When an O atom (bonded to 1 In and 2 Zn; 3.21 Å from the defect) at an O vacancy (charge 0; the missing O was bonded to 2 In and 1 Zn; nearest metals In at 1.7 Å, Zn at 2.0 Å, In at 2.2 Å, In at 3.1 Å and Zn at 3.8 Å) in amorphous ternary oxide containing indium and zinc in a mole ratio of 1 to 1 is calculated with r2SCAN (remark: such values missed their lab check; a learned potential made the glass), the ¹⁷O quadrupole coupling C_Q (eQV_zz/h) is 4.38 MHz and the quadrupolar asymmetry parameter η_Q is 0.31.
We ran r2SCAN on an O atom (bonded to 4 In; 3.94 Å from the defect) at interstitial H (charge -1; as a hydroxyl; nearest metals In at 2.4 Å, In at 2.5 Å, In at 2.6 Å, Ga at 2.9 Å and In at 2.9 Å) in amorphous ternary oxide containing indium and gallium in a mole ratio of 3 to 1 (remark: such values missed their lab check; a learned potential made the glass; it may ionize in a larger cell; metals trap two of the electrons, and in HSE06 such forms are almost never as stable as charge +1) and found that its ¹⁷O quadrupole coupling C_Q (eQV_zz/h) is 2.34 MHz and its quadrupolar asymmetry parameter η_Q is 0.35.
We ran HSE06 on r2SCAN geometries on an O atom (bonded to 2 In and 1 Ga; 2.81 Å from the defect) at an O vacancy (charge +2; the missing O was bonded to 1 In and 2 Ga; nearest metals Ga at 1.9 Å, Ga at 2.0 Å, In at 2.4 Å, Ga at 3.3 Å and Ga at 3.5 Å) in amorphous InGaZnO4 with a low mass density of 4.75 g cm⁻³ (remark: such values missed their lab check; a learned potential made the glass) and found that its ¹⁷O quadrupole coupling C_Q (eQV_zz/h) is 5.62 MHz.
When an O atom (bonded to 1 In, 2 Ga and 1 Zn; 3.16 Å from the defect) at an O vacancy (charge +2; the missing O was bonded to 2 In and 1 Ga; nearest metals Ga at 2.2 Å, In at 2.5 Å, In at 2.6 Å, Ga at 3.1 Å and In at 3.4 Å) in amorphous InGaZnO_x (In/Ga/Zn molar ratio 1/4/1) is calculated with LAK on r2SCAN geometries (remark: such values missed their lab check; a learned potential made the glass; the sign means little, as η is near 1), the ¹⁷O quadrupole coupling C_Q (eQV_zz/h) is -2.44 MHz.
When an O atom (neighbours Zn at 2.01 Å (which has 5 O), In at 2.17 Å (5 O), In at 2.23 Å (6 O), In at 2.31 Å (6 O); 3.99 Å from the defect) at interstitial H (charge -1; as H on metal; nearest metals In at 2.0 Å, In at 2.0 Å, In at 2.7 Å, In at 3.1 Å and In at 3.2 Å) in amorphous ternary oxide containing indium and zinc in a mole ratio of 5 to 1 is calculated with r2SCAN (remark: such values missed their lab check; a learned potential made the glass; usually not the lowest form at this charge; includes a lasting rearrangement of the glass), the ¹⁷O quadrupole coupling C_Q (eQV_zz/h) is -2.60 MHz and the quadrupolar asymmetry parameter η_Q is 0.77.
When an O atom (bonded to 3 Ga; 2.55 Å from the defect) at an O vacancy holding two H (charge 0; as two H on metals; the missing O was bonded to 1 In and 2 Ga; nearest metals Ga at 1.9 Å, In at 2.4 Å, In at 3.1 Å, Ga at 3.3 Å and Ga at 3.4 Å) in amorphous ternary oxide containing indium and gallium in a mole ratio of 1 to 2 is calculated with r2SCAN (remark: such values missed their lab check; a learned potential made the glass; includes a lasting rearrangement of the glass), the ¹⁷O quadrupole coupling C_Q (eQV_zz/h) is 7.54 MHz and the quadrupolar asymmetry parameter η_Q is 0.25.
We ran HSE06 on r2SCAN geometries on an O atom (bonded to 1 In, 1 Ga and 1 Zn; 3.13 Å from the defect) at an O vacancy (charge 0; the missing O was bonded to 1 In, 1 Ga and 2 Zn; nearest metals Zn at 1.6 Å, Ga at 1.8 Å, Zn at 1.8 Å, In at 2.9 Å and Zn at 3.4 Å) in amorphous In-Ga-Zn oxide (In:Ga:Zn = 2:1:2) (remark: such values missed their lab check; a learned potential made the glass) and found that its ¹⁷O quadrupole coupling C_Q (eQV_zz/h) is 4.58 MHz.
When an O atom (bonded to 1 Ga and 2 Zn; 2.60 Å from the defect) at an O vacancy holding one H (charge -1; as H on metal; the missing O was bonded to 2 Ga and 2 Zn; nearest metals Ga at 1.5 Å, Ga at 1.6 Å, Zn at 1.9 Å, Zn at 2.4 Å and Zn at 2.9 Å) in amorphous ternary oxide containing gallium and zinc in a mole ratio of 1 to 1 is calculated with r2SCAN (remark: such values missed their lab check; a learned potential made the glass; metals trap two of the electrons, and in HSE06 such forms are almost never as stable as charge +1), the ¹⁷O quadrupole coupling C_Q (eQV_zz/h) is 5.11 MHz and the quadrupolar asymmetry parameter η_Q is 0.54.
We ran r2SCAN on an O atom (bonded to 1 In and 3 Zn at 1.94 to 2.22 Å) in amorphous InGaZnO_x (In/Ga/Zn molar ratio 1/1/2) (quenched structure 2, no defects) (remark: such values missed their lab check; a learned potential made the glass) and found that its ¹⁷O quadrupole coupling C_Q (eQV_zz/h) is 2.16 MHz and its quadrupolar asymmetry parameter η_Q is 0.80.
We ran HSE06 on r2SCAN geometries on an O atom (bonded to 3 Ga; 3.81 Å from the defect) at an O vacancy (charge +2; the missing O was bonded to 3 Ga; nearest metals Ga at 2.1 Å, Ga at 2.4 Å, Ga at 3.0 Å, Ga at 3.2 Å and Ga at 3.5 Å) in amorphous Ga2O3 (a-Ga2O3) (remark: such values missed their lab check; a learned potential made the glass; the structure isn't a minimum in HSE06; includes a lasting rearrangement of the glass) and found that its ¹⁷O quadrupole coupling C_Q (eQV_zz/h) is 6.27 MHz.
When an O atom (bonded to 1 In, 1 Ga and 2 Zn; 2.50 Å from the defect) at an O vacancy holding two H (charge 0; as two H on metals; the missing O was bonded to 1 In, 1 Ga and 2 Zn; nearest metals Zn at 1.9 Å, Ga at 1.9 Å, Zn at 2.2 Å, In at 2.8 Å and Ga at 3.4 Å) in amorphous InGaZnO_x (In/Ga/Zn molar ratio 3/1/2) is calculated with HSE06 on r2SCAN geometries (remark: such values missed their lab check; a learned potential made the glass), the ¹⁷O quadrupole coupling C_Q (eQV_zz/h) is -2.29 MHz.
When an O atom (bonded to 2 In and 1 Ga at 1.84 to 2.14 Å) in amorphous InGaZnO_x (In/Ga/Zn molar ratio 5/1/3) (quenched structure 2, no defects) is calculated with r2SCAN with semicore states (remark: such values missed their lab check; a learned potential made the glass), the ¹⁷O quadrupole coupling C_Q (eQV_zz/h) is 5.37 MHz.
When an O atom (bonded to 2 In and 1 Ga; 3.15 Å from the defect) at interstitial H (charge +1; as a hydroxyl; nearest metals Ga at 2.4 Å, In at 2.5 Å, Zn at 2.6 Å, In at 2.6 Å and Zn at 3.0 Å) in amorphous InGaZnO_x (In/Ga/Zn molar ratio 2/1/1) is calculated with r2SCAN (remark: such values missed their lab check; a learned potential made the glass), the ¹⁷O quadrupole coupling C_Q (eQV_zz/h) is 4.82 MHz and the quadrupolar asymmetry parameter η_Q is 0.51.
When an O atom (bonded to 3 Ga; 3.76 Å from the defect) at interstitial H (charge -1; as a hydroxyl; nearest metals Ga at 2.4 Å, Ga at 2.4 Å, In at 2.5 Å, In at 2.6 Å and Ga at 3.0 Å) in amorphous In-Ga oxide (In:Ga = 1:5) is calculated with HSE06 on r2SCAN geometries (remark: such values missed their lab check; a learned potential made the glass; metals trap two of the electrons, and in HSE06 such forms are almost never as stable as charge +1), the ¹⁷O quadrupole coupling C_Q (eQV_zz/h) is 2.89 MHz.
We ran HSE06 on r2SCAN geometries on an O atom (bonded to 3 In at 2.09 to 2.22 Å) in amorphous In2O3 (a-In2O3) (quenched structure 1, no defects) (remark: such values missed their lab check; a learned potential made the glass) and found that its ¹⁷O quadrupole coupling C_Q (eQV_zz/h) is -3.20 MHz.
When an O atom (bonded to 1 In and 3 Zn; 3.40 Å from the defect) at interstitial H (charge -1; as a hydroxyl; nearest metals Zn at 2.5 Å, Zn at 2.5 Å, Zn at 2.6 Å, In at 2.7 Å and In at 2.7 Å) in amorphous In-Ga-Zn oxide (In:Ga:Zn = 2:1:3) is calculated with LAK on r2SCAN geometries (remark: such values missed their lab check; a learned potential made the glass; metals trap two of the electrons, and in HSE06 such forms are almost never as stable as charge +1; includes a lasting rearrangement of the glass; the sign means little, as η is near 1), the ¹⁷O quadrupole coupling C_Q (eQV_zz/h) is -2.72 MHz.